Calculated properties

2-MnP₄ (P1̄); PBE (remark: doubtful: it includes the strain energy of another functional's geometry); ΔHf -0.4 eV atom⁻¹
Ta₂B (Pbcn); PBEsol; ΔHf -0.3 eV atom⁻¹